First-principles data

rocksalt-structured MgO/BeO superlattice with (001) interfaces, 2 and 1 cation planes in turn, stress-free, space group Cc | r²SCAN+rVV10 (remark: not checked against measurements; the rock-salt cell is probably only metastable; functionals give different forms of the rock-salt cell; functionals give different space groups) | ECoN(Be) 3 | largest deviation of Be from its ideal lattice site 0.73 Å | largest deviation of O from its ideal lattice site 0.30 Å
antipolar orthorhombic (Pbca) ZrO2 with Be on 6.25% of the cation sites and compensating vacancies on 3.12% of the O sites, stress-free, one quasi-random Zr30Be2O62 cell | r²SCAN+rVV10 | ECN of Be 3.0 | mean bond length at Be sites 1.569 Å | ECN of Zr 6.6 | mean bond length at Zr sites 2.140 Å | ECN of O 3.1 | mean bond length at O sites 2.084 Å
charge-compensated Be-doped Hf0.5Zr0.5O2, space group Pbcn (No. 60), 3.12% cation-site doping, 1.56% of O sites vacant, σ = 0, single SQS configuration, Zr16Hf15BeO63 | r²SCAN+rVV10 | ECN of Be 3.0 | mean bond length at Be sites 1.564 Å | ECN of Hf 5.7 | mean bond length at Hf sites 2.077 Å | ECN of Zr 5.7 | mean bond length at Zr sites 2.092 Å
Be-doped monoclinic Hf0.5Zr0.5O2 (P21/c) with Be on 3.12% of cation sites and charge-compensating vacancies on 1.56% of O sites, lattice-matched to the polar phase's (111) plane under 0% biaxial strain, own minimum-energy orientation, cation disorder from a single Zr16Hf15BeO63 SQS | r²SCAN+rVV10 (remark: the monoclinic phase is strongly distorted) | ECN of Be 3.0 | mean bond length at Be sites 1.577 Å | ECN of Hf 6.1 | mean bond length at Hf sites 2.112 Å | ECN of Zr 6.2 | mean bond length at Zr sites 2.131 Å
rocksalt-structured MgO/BeO superlattice with (110) interfaces, space group Pm, 3 then 1 cation planes repeated, no applied stress | r²SCAN+rVV10 (remark: not checked against measurements) | ECoN(Be) 3 | largest deviation of Be from its ideal lattice site 0.91 Å | largest deviation of O from its ideal lattice site 0.23 Å
rutile cell of 16 TiO2 formula units with 1 Ti replaced with Be and 2 H inserted interstitially, lowest-energy config. found, stress σ = 0, s.g. P1 | r²SCAN+rVV10 (remark: not checked against measurements; the rutile cell is partly reconstructed; the rutile cell can't hold a distortion that may lower it) | ECoN(Be) 3.8 | largest deviation of Be from its ideal lattice site 1.62 Å | largest deviation of O from its ideal lattice site 0.28 Å | average distance from H to its bonded neighbors 0.982 Å | d_min of H bonds 0.978 Å | ECoN(H) 1
ZrO2:Be (Pca2₁, 3.12% cation-site substitution, 1.56% of O sites vacant for charge balance), (111) film, equibiaxial strain -2%, one SQS realization, cell contents Zr31BeO63 | r²SCAN+rVV10 | ECN of Be 3.0 | mean bond length at Be sites 1.564 Å | ECN of Zr 6.7 | mean bond length at Zr sites 2.128 Å | ECN of O 3.3 | mean bond length at O sites 2.102 Å
Be-doped, O-deficient tetragonal ZrO2 (P42/nmc) with Be on 3.12% of cation sites and compensating vacancies on 1.56% of O sites, σ = 0, single SQS configuration, Zr31BeO63 | r²SCAN+rVV10 | ECN of Be 3.9 | mean bond length at Be sites 1.681 Å | ECN of Zr 6.6 | mean bond length at Zr sites 2.148 Å | ECN of O 3.2 | mean bond length at O sites 2.124 Å
wurtzite BeO with Zn on 41.7% of the cation sites, stress-free, one quasi-random Be28Zn20O48 cell | r²SCAN+rVV10 | ECN of Be 3.9 | mean bond length at Be sites 1.674 Å | ECN of Zn 4.0 | mean bond length at Zn sites 1.935 Å | ECN of O 3.3 | mean bond length at O sites 1.730 Å
Be-doped monoclinic Hf0.5Zr0.5O2 (P21/c) with Be on 6.25% of cation sites and charge-compensating vacancies on 3.12% of O sites, σ = 0, single SQS configuration, Hf15Zr15Be2O62 | r²SCAN+rVV10 | ECN of Be 3.0 | mean bond length at Be sites 1.560 Å | ECN of Hf 6.6 | mean bond length at Hf sites 2.123 Å | ECN of Zr 6.5 | mean bond length at Zr sites 2.131 Å
wurtzite BeO with Mg on 50% of the cation sites, stress-free, one quasi-random Be24Mg24O48 cell | r²SCAN+rVV10 | ECN of Be 3.8 | mean bond length at Be sites 1.660 Å | ECN of Mg 4.2 | mean bond length at Mg sites 1.963 Å | ECN of O 3.2 | mean bond length at O sites 1.744 Å
rocksalt MgO with 1 Mg replaced by Be in a supercell of 16 formula units, film of Cm symmetry, (001) orientation, epitaxially clamped to NbN | r²SCAN+rVV10 (remark: not checked against measurements) | ECoN(Be) 3 | largest deviation of Be from its ideal lattice site 0.76 Å | largest deviation of O from its ideal lattice site 0.18 Å